{"compound": "MnAlIn", "space_group": "No. 74", "method": "DFT-r2SCAN", "remark": "not the ground state", "average nearest-neighbor distance around In (CN = 10) [angstrom]": 2.935}